First-principles data

Boltzmann equation in r2SCAN+U run on ScV2O6 (space group Cm), temperature: 300 (remark: without scattering by spins) finished: mean phonon thermal conductivity κ_ph at 300 K calculated using r2SCAN with a Hubbard U correction = 3.71 W m⁻¹ K⁻¹, minimum over directions of the lattice thermal conductivity κ_l at 300 K from Boltzmann transport using r2SCAN with a Hubbard U correction = 2.49 W m⁻¹ K⁻¹, κ_lat anisotropy ratio (max/min) at 300 K from BTE calculations using r2SCAN with a Hubbard U correction = 1.86
r²SCAN run on Bi1 La3 O6 (space group Cmcm), temperature: 300 finished: c-axis lattice thermal conductivity at 300 K from the Boltzmann transport equation with r2SCAN = 5.73 W m⁻¹ K⁻¹
r²SCAN run on Al3 Mg1 Ni1 (space group P2₁/m), (112̄) surface plane, no spin finished: surface energy γ = 1.14 J m⁻²
Boltzmann equation in the hybrid HSE06, with Mg's mass set to 121.8 run on magnesium antimonate (space group P4₂/mnm), temperature: 300, mass of: Mg, mass: 121.8 finished: relative coherence contribution to the lattice thermal conductivity at 300 K (BTE, HSE06, mass of one element modified) = 1.00 %, Γ_4ph/Γ_total of heat-carrying modes (300 K, BTE, HSE06, modified mass for one element) = 4.0 %, κ_L-weighted median phonon MFP at 300 K (HSE06 BTE, one element's atomic mass modified) = 108.9 nm, a-axis lattice thermal conductivity at 300 K (BTE, HSE06, atomic mass of one element modified) = 24.42 W m⁻¹ K⁻¹, HSE06 phonon thermal conductivity in the b direction at 300 K from Boltzmann transport theory with one element's mass artificially altered = 24.42 W m⁻¹ K⁻¹, κ_ph parallel to c at 300 K from the Peierls–Boltzmann equation at the HSE06 level, with one element assigned a different mass = 26.47 W m⁻¹ K⁻¹